{"compound": "BaAl2C2", "space_group": "No. 164", "method": "DFT-HSE06", "remark": "doubtful: it includes the strain energy of another functional's geometry", "enthalpy of formation [eV atom⁻¹]": -0.04}